Computed values

At the DFT-r2SCAN level, a nearest-neighbor Nᵢ–Oᵢ pair in 4H-silicon carbide (4H polytype, charge -1, Cs symmetry, local vibrational mode: the highest of 5, mainly a stretch of C-N) shows an isotope shift of the harmonic wavenumber (¹⁵N in place of ¹⁴N at the defect's N) of -26.3 cm-1 and an isotope shift of the harmonic wavenumber (¹³C in place of ¹²C at a C 1.42 Å from the defect's N) of -15.1 cm-1.